{"compound": "non-polar orthorhombic (Pbcn) HfO2", "system": "clamped to the polar phase's (101) plane at +2% biaxial strain, in its own lowest orientation", "method": "r2SCAN+rVV10", "remark": "not checked against measurements", "shortest lattice parameter of the pseudocubic cell [Å]": 4.950, "intermediate-length cell edge in the pseudocubic setting [Å]": 5.119, "longest pseudocubic lattice constant [Å]": 5.632}
{"compound": "monoclinic P21/c HfO2 co-doped with Y (6.25%) and Ta (6.25%) on the cation sublattice", "system": "polar-phase (001) in-plane lattice, ε_∥ = -2%, this phase in its lowest-energy epitaxial orientation, single quasirandom Hf28Y2Ta2O64 supercell", "method": "r²SCAN", "remark": "not checked against measurements", "shortest lattice parameter of the pseudocubic cell [Å]": 4.941, "intermediate-length cell edge in the pseudocubic setting [Å]": 5.150, "longest pseudocubic lattice constant [Å]": 5.373}
{"compound": "monoclinic P21/c ZrO2 with 6.25% Sn substitution on the cation sublattice and 1.56% uncompensated vacancies on the O sublattice", "system": "0 GPa, Zr30Sn2O63 quasirandom supercell, single configuration", "method": "GGA-PBEsol", "remark": "not checked against measurements", "shortest lattice parameter of the pseudocubic cell [Å]": 5.116, "intermediate-length cell edge in the pseudocubic setting [Å]": 5.216, "longest pseudocubic lattice constant [Å]": 5.299}
{"compound": "tetragonal (P42/nmc) HfO2 with La on 3.12% of the cation sites and Nb on 3.12% of the cation sites", "system": "stress-free, one quasi-random Hf30LaNbO64 cell", "method": "HSE", "remark": "not checked against measurements; the tetragonal cell is distorted, and is tetragonal only on average", "shortest lattice parameter of the pseudocubic cell [Å]": 5.085, "intermediate-length cell edge in the pseudocubic setting [Å]": 5.102, "longest pseudocubic lattice constant [Å]": 5.235}
{"compound": "Mo-doped m-HfO2 (space group P21/c), 12.5% Mo and 6.25% charge-compensating vacancies on the cation sites", "system": "0 GPa, Hf26Mo4O64 quasirandom supercell, single configuration", "method": "r2SCAN+rVV10", "remark": "not checked against measurements", "shortest lattice parameter of the pseudocubic cell [Å]": 5.055, "intermediate-length cell edge in the pseudocubic setting [Å]": 5.155, "longest pseudocubic lattice constant [Å]": 5.281}
{"compound": "antipolar orthorhombic (Pbca) HfO2 with Dy on 12.5% of the cation sites and compensating vacancies on 3.12% of the O sites", "system": "stress-free, one quasi-random Hf28Dy4O62 cell", "method": "r²SCAN", "remark": "not checked against measurements", "shortest lattice parameter of the pseudocubic cell [Å]": 5.058, "intermediate-length cell edge in the pseudocubic setting [Å]": 5.126, "longest pseudocubic lattice constant [Å]": 5.258}
{"compound": "Pbcn ZrO2 doped with Mo on 12.5% of cation sites, charge-compensated by vacancies on 6.25% of cation sites", "system": "0 GPa, Zr26Mo4O64 quasirandom supercell, single configuration", "method": "r2SCAN+rVV10", "remark": "not checked against measurements", "shortest lattice parameter of the pseudocubic cell [Å]": 5.023, "intermediate-length cell edge in the pseudocubic setting [Å]": 5.097, "longest pseudocubic lattice constant [Å]": 5.416}
{"compound": "vacancy-compensated N-doped tetragonal ZrO2 (P42/nmc), with N on 3.12% of anion sites and vacancies on 1.56% of O sites", "system": "lattice-matched to the (001) plane of the polar phase at -2% biaxial strain, in its own lowest-energy orientation, Zr32O61N2 supercell", "method": "GGA-PBEsol", "remark": "not checked against measurements", "shortest lattice parameter of the pseudocubic cell [Å]": 4.953, "intermediate-length cell edge in the pseudocubic setting [Å]": 5.146, "longest pseudocubic lattice constant [Å]": 5.178}
{"compound": "antipolar orthorhombic (Pbca) ZrO2 with Ge on 12.5% of the cation sites, with the dopants filling adjacent cation planes in turn, normal to the polar phase's c axis", "system": "stress-free, Zr28Ge4O64 cell", "method": "DFT-LDA", "remark": "not checked against measurements", "shortest lattice parameter of the pseudocubic cell [Å]": 4.970, "intermediate-length cell edge in the pseudocubic setting [Å]": 4.975, "longest pseudocubic lattice constant [Å]": 5.188}
{"compound": "lanthanum- and fluorine-doped tetragonal Hf0.5Zr0.5O2 (space group P42/nmc) with La on 3.12% of the cation sites and F on 1.56% of the anion sites", "system": "0 GPa, Zr16Hf15LaO63F quasirandom supercell, single configuration", "method": "r²SCAN", "remark": "not checked against measurements", "shortest lattice parameter of the pseudocubic cell [Å]": 5.101, "intermediate-length cell edge in the pseudocubic setting [Å]": 5.106, "longest pseudocubic lattice constant [Å]": 5.236}
{"compound": "Y-doped antipolar orthorhombic Pbca ZrO2 with 12.5% Y on the cation sites and 3.12% charge-compensating O vacancies on the O sites", "system": "0 GPa, Zr28Y4O62 quasirandom supercell, single configuration", "method": "r2SCAN+rVV10", "shortest lattice parameter of the pseudocubic cell [Å]": 5.082, "intermediate-length cell edge in the pseudocubic setting [Å]": 5.144, "longest pseudocubic lattice constant [Å]": 5.272}
{"compound": "La,F-codoped monoclinic HfO2 (P21/c) with La on 3.12% of cation sites and F on 1.56% of anion sites", "system": "0 GPa, Hf31LaO63F quasirandom supercell, single configuration", "method": "DFT-LDA", "remark": "not checked against measurements", "shortest lattice parameter of the pseudocubic cell [Å]": 5.074, "intermediate-length cell edge in the pseudocubic setting [Å]": 5.156, "longest pseudocubic lattice constant [Å]": 5.229}
{"compound": "P21/c HfO2 with 3.12% of the cations replaced by Sn", "system": "0 GPa, Hf31SnO64 quasirandom supercell, single configuration", "method": "DFT-LDA", "remark": "not checked against measurements", "shortest lattice parameter of the pseudocubic cell [Å]": 5.049, "intermediate-length cell edge in the pseudocubic setting [Å]": 5.140, "longest pseudocubic lattice constant [Å]": 5.218}
{"compound": "monoclinic (P21/c) Hf0.5Zr0.5O2 with La on 12.5% of the cation sites and compensating vacancies on 3.12% of the O sites", "system": "clamped to the polar phase's (001) plane at -2% biaxial strain, in its own lowest orientation, one quasi-random Hf14Zr14La4O62 cell", "method": "DFT-LDA", "remark": "not checked against measurements", "shortest lattice parameter of the pseudocubic cell [Å]": 4.966, "intermediate-length cell edge in the pseudocubic setting [Å]": 5.123, "longest pseudocubic lattice constant [Å]": 5.384}
{"compound": "antipolar orthorhombic (Pbca) ZrO2 with Ce on 25% of the cation sites", "system": "stress-free, one quasi-random Zr24Ce8O64 cell", "method": "GGA-PBEsol", "shortest lattice parameter of the pseudocubic cell [Å]": 5.148, "intermediate-length cell edge in the pseudocubic setting [Å]": 5.176, "longest pseudocubic lattice constant [Å]": 5.305}
{"compound": "ZrO2 in the tetragonal P42/nmc structure with Mg replacing 6.25% of the cations, charge-balanced by vacancies on 3.12% of the O sites", "system": "0 GPa, Zr30Mg2O62 quasirandom supercell, single configuration", "method": "r²SCAN", "remark": "not checked against measurements", "shortest lattice parameter of the pseudocubic cell [Å]": 5.091, "intermediate-length cell edge in the pseudocubic setting [Å]": 5.095, "longest pseudocubic lattice constant [Å]": 5.185}
{"compound": "lanthanum–aluminum co-doped tetragonal HfO2 (P42/nmc), on 3.12% and 3.12% of cation sites respectively, with 1.56% of O sites vacant as compensation", "system": "0 GPa, Hf30LaAlO63 quasirandom supercell, single configuration", "method": "DFT-LDA", "remark": "not checked against measurements; the tetragonal cell is distorted, and is tetragonal only on average", "shortest lattice parameter of the pseudocubic cell [Å]": 5.030, "intermediate-length cell edge in the pseudocubic setting [Å]": 5.050, "longest pseudocubic lattice constant [Å]": 5.058}
{"compound": "Li-doped antipolar orthorhombic Pbca ZrO2 with 6.25% Li on the cation sites and 4.69% charge-compensating O vacancies on the O sites", "system": "0 GPa, Zr30Li2O61 quasirandom supercell, single configuration", "method": "GGA-PBEsol", "remark": "not checked against measurements", "shortest lattice parameter of the pseudocubic cell [Å]": 5.010, "intermediate-length cell edge in the pseudocubic setting [Å]": 5.111, "longest pseudocubic lattice constant [Å]": 5.229}
{"compound": "HfO2 in the tetragonal P42/nmc structure with Ni replacing 3.12% of the cations, charge-balanced by vacancies on 1.56% of the O sites", "system": "0 GPa, Hf31NiO63 quasirandom supercell, single configuration", "method": "r2SCAN+rVV10", "remark": "not checked against measurements; the tetragonal cell is distorted, and is tetragonal only on average; the atoms moved further after the cell was relaxed, which leaves some stress", "shortest lattice parameter of the pseudocubic cell [Å]": 5.051, "intermediate-length cell edge in the pseudocubic setting [Å]": 5.051, "longest pseudocubic lattice constant [Å]": 5.163}
{"compound": "vacancy-compensated N-doped tetragonal HfO2 (P42/nmc), with N on 6.25% of anion sites and vacancies on 3.12% of O sites", "system": "Hf32O58N4 periodic cell, no epitaxial constraint, relaxed lattice", "method": "DFT-LDA", "remark": "not checked against measurements; the tetragonal cell is distorted, and is tetragonal only on average", "shortest lattice parameter of the pseudocubic cell [Å]": 5.015, "intermediate-length cell edge in the pseudocubic setting [Å]": 5.033, "longest pseudocubic lattice constant [Å]": 5.070}
{"compound": "Al-doped orthorhombic Pbcn HfO2 with 6.25% of cation sites doped and charge-compensating O vacancies on 1.56% of O sites", "system": "polar-phase (111) in-plane lattice, ε_∥ = +2%, this phase in its lowest-energy epitaxial orientation, single quasirandom Hf30Al2O63 supercell", "method": "GGA-PBEsol", "remark": "not checked against measurements", "shortest lattice parameter of the pseudocubic cell [Å]": 4.980, "intermediate-length cell edge in the pseudocubic setting [Å]": 5.144, "longest pseudocubic lattice constant [Å]": 5.522}
{"compound": "P21/c-phase Hf0.5Zr0.5O2 with 6.25% of cation sites Y, 6.25% of cation sites Ga and 3.12% of O sites vacant to compensate charge", "system": "0 GPa, Hf14Zr14Y2Ga2O62 quasirandom supercell, single configuration", "method": "DFT-LDA", "remark": "not checked against measurements", "shortest lattice parameter of the pseudocubic cell [Å]": 5.091, "intermediate-length cell edge in the pseudocubic setting [Å]": 5.133, "longest pseudocubic lattice constant [Å]": 5.247}
{"compound": "tetragonal (P42/nmc) Hf0.5Zr0.5O2 with Y on 12.5% of the cation sites and W on 6.25% of the cation sites", "system": "stress-free, one quasi-random Hf13Zr13Y4W2O64 cell", "method": "DFT-LDA", "remark": "not checked against measurements; the tetragonal cell is distorted, and is tetragonal only on average; the atoms moved further after the cell was relaxed, which leaves some stress", "shortest lattice parameter of the pseudocubic cell [Å]": 5.040, "intermediate-length cell edge in the pseudocubic setting [Å]": 5.069, "longest pseudocubic lattice constant [Å]": 5.165}
{"compound": "Si/Ti co-doped tetragonal HfO2 (P42/nmc) with 3.12% Si and 3.12% Ti on the cation sites", "system": "0 GPa, Hf30SiTiO64 quasirandom supercell, single configuration", "method": "DFT-LDA", "remark": "not checked against measurements; the tetragonal cell is distorted, and is tetragonal only on average", "shortest lattice parameter of the pseudocubic cell [Å]": 4.999, "intermediate-length cell edge in the pseudocubic setting [Å]": 5.001, "longest pseudocubic lattice constant [Å]": 5.117}